Simulation summary

When In2Ga2PSb3 [P3m1] (-0.8% uniaxial strain along [0001]) is calculated with WC, the calculated band gap is 0.00 eV.
When Ruddlesden-Popper Sr2TiO4 [I4/mmm] (+1.5% shear strain between [100] and [001]) is calculated with mBEEF, the energy relative to the unstrained cell is 0.699 meV/atom and the shear stress is 1.094 GPa.
We ran PBEsol+D3(BJ) on Rb₂SeBr₄ [I4/mmm, No. 139] ((110) plane strained biaxially by -1%) and found that its calculated smallest direct gap is 1.746 eV.
When ZrHf₂NbN₄ [P4/mmm, No. 123] is calculated with LDA (VWN), the calculated band gap is 0.00 eV.
When TlSbTeO₆ [P312, No. 149] ((0001) plane strained biaxially by +1%) is calculated with PBEsol, the volume is 16.8 Å³ per atom.
When ZrRuAl₂ [F4̄3m, No. 216] is calculated with PBEsol (remark: without LO-TO splitting), the top optical phonon is 342 cm⁻¹.
When anti-ThCr2Si2-type Er₂BiO₂ [I4/mmm, No. 139] is calculated with PBEsol, the volume is 19.9 Å³ per atom.
When TiCu₂ [Cmcm, No. 63] is calculated with PET-OMat-S (machine-learned potential), the energy of formation is -0.11 eV per atom.
We ran HISS on NbW₂S₄Te₂ [Cm, No. 8] (under an applied pressure of 4.5 GPa) and found that its density of states within about 0.2 eV of the Fermi level is 0.268 states/eV per atom.
We ran PBEsol on NbZr₂C [Cmcm, No. 63] ((010) plane strained biaxially by +1%) and found that its lattice constant a is 3.168 Å, its lattice constant b is 10.83 Å, its lattice constant c is 7.652 Å, its density is 7.269 g/cm³, its mean distance to the nearest neighbour is 2.350 Å and its shortest distance from C to its first shell of neighbours is 2.202 Å.
We ran PBEsol on PbHg₃S₂Te₂ [R3m, No. 160] and found that its volume is 31.7 Å³ per atom.
We ran rSCAN on LaCo₂Al [R3̄m, No. 166] (remark: doubtful: it includes the strain energy of another functional's geometry) and found that its energy of formation is -0.25 eV per atom.
When ZrAuAl [F4̄3m, No. 216] is calculated with OFR2, the mean electron mass is 0.40 electron masses.
We ran r2SCAN on Ti2C [Fd-3m] and found that its volume is 13.3 Å³ per atom.
When NbPdGa [P63/mmc] is calculated with SevenNet-0 (machine-learned potential), the lowest optical phonon at the zone centre (negative if imaginary) is 71.40 cm⁻¹.
We ran r2SCAN on BeCd₄S₅ [I4̄, No. 82] (under an applied pressure of 0.5 GPa) and found that its static permittivity is 9.0.